formula  space group  measured  functional  result
AgAl5S8  F-43m  Ag0.5Al2.5S4 (alloy, spinel, Fd-3m): density 3.26 g/cm³ (X-ray density)  PBEsol  mass per unit volume 3.25 g/cm^3
alpha-gadolinium dicarbide  -  -  r2SCAN  average volume per atom 14.5 Å3/atom
cryolite-type sodium yttrium bromide  -  -  PBE  mass per unit volume 3.41 g/cm^3; energy relative to the most stable decomposition products 15 meV atom⁻¹; crystal binding energy relative to isolated atoms 3.28 eV atom⁻¹
Gd2MgO6Si  P2_1/c  -  PBE  average volume per atom 10.8 Å3/atom
CdTiTeO6  P6322  -  r2SCAN  magnetization M 0.00 μB/atom
Ca2I2Se  R-3m  -  HSE06  calculated energy band gap 3.75 eV
Ag2SmSn2  I4/mmm  -  PBEsol  energy to promote an f electron to empty band states (Hubbard-I limit) 6.3 eV
As2CuLi2Sc  P3m1  -  r2SCAN  magnetization M 0.00 μB/atom
Mn4P2Se  I-4m2  -  r²SCAN+rVV10  E_f -0.61 eV atom⁻¹
rhombohedral BiAlO3  R3c  -  PBE  calculated energy band gap 2.89 eV
Zr2Co3Sn2  P-4m2  -  r2SCAN  E_f -0.40 eV atom⁻¹
elemental phosphorus (P)  I4/mmm  P (red): formation enthalpy -18.4 kJ/mol, or -0.191 eV/atom (298 K)  r²SCAN+rVV10  E_f 0.24 eV atom⁻¹
MoSbTe6Ti2  P-3m1  -  r²SCAN+D4  magnetization M 0.00 μB/atom
NiRe2W  Cmcm  -  r2SCAN  mass per unit volume 18.34 g/cm^3; energy relative to the most stable decomposition products 72 meV atom⁻¹; crystal binding energy relative to isolated atoms 6.94 eV atom⁻¹; DOS at E_F 0.75 per eV per atom
Na5NiO3Se  Pmc2_1  -  r2SCAN  magnetization M 0.00 μB/atom
Al2Be2F13Li3  P312  -  r2SCAN  average volume per atom 11.1 Å3/atom